| formula | symmetry | system | functional | remark | result | measured |
|---|---|---|---|---|---|---|
| GaSc2N3 | P3m1, trigonal | - | HSE06 | - | calculated maximum bandgap in the neighbourhood of the Fermi energy 3.206 eV; calculated occupied-unoccupied gap 3.206 eV | - |
| Sb2S2BrI | Pmn2_1, orthorhombic | 2D form, 1 layer | PBE0@PBE | doubtful: the step to a band edge, which was taken from another method's bands, may not hold here | calculated bandgap 3.26 eV | - |
| PbSn4Se5(110) slab | I4/mmm, tetragonal | 9.0 Å film | GGA-PBE | - | calculated bandgap 0.22 eV | - |
| hexagonal lanthanum chloride(0001) slab | P6_3/m, hexagonal | 8.8 Å film | GGA-PBE | - | EA 3.44 eV | - |
| TaWGe2Si2 | Amm2, orthorhombic | - | PET-MAD-S 1.6 (machine-learned potential) | - | E_form -0.13 eV per atom | - |
| Ti2CN | R-3m | (11-20) surface, 6.1 Å film | vdW-DF | - | DOS near EF (about ±0.2 eV) 0.588 states/eV per atom | - |
| BiSbI5Br | - | 2D form | GGA-PBE | - | E_form -0.61 eV per atom | - |
| Sc2InN3 | C2/m, monoclinic | neutral In vacancy (VIn), 36-atom cell, from the pure elements | PET-OMat-S (machine-learned potential) | - | formation energy 4.16 eV | - |
| HfTi4N5 | Immm, orthorhombic | - | r²SCAN+rVV10 | doubtful: it includes the strain energy of another functional's geometry | E_form -2.03 eV per atom | - |
| β-NaFeO2-type magnesium silicon nitride(100) slab | - | 7.9 Å film | PBE+D3 | doubtful: it includes the strain energy of another functional's geometry | surface energy σ 2.30 J/m² | - |
| pyrochlore bismuth stannate | Fd-3m, cubic | - | LAK | doubtful: it includes the strain energy of another functional's geometry | E_form -1.76 eV per atom | - |
| Sn4Ge3C | P-43m, cubic | - | GGA-PBE | - | DOS near EF (about ±0.4 eV) 0.176 states/eV per atom; E_mix (ref. SnGe and SnC, both F-43m) 148.8 meV/atom | - |
| B20 NiSi | P213 | (001) surface, 6.7 Å film | r²SCAN+rVV10 | - | workfunction 4.73 eV | NiSi (Pnma): work function 4.82 eV |
| MgCdZn2S4 | P3m1 | - | GGA-PBE | - | a-axis length 3.971 Å; unit-cell edge length c 13.04 Å; density 3.689 g cm⁻³; mean distance to the closest neighbouring atom 2.397 Å; shortest interatomic contact 2.352 Å | - |
| ZrNBr | Pmmn | sheet, 1 layer | r²SCAN+D3(BJ) | - | mean distance to the closest neighbouring atom 2.348 Å; thickness d from the bottommost to the topmost atom 5.956 Å; a-axis length 3.610 Å; cell length b 4.102 Å | - |
| chloromagnesite (magnesium chloride) | - | 2D form, 4 layers | PBE+D3(BJ) | - | EA 2.32 eV | - |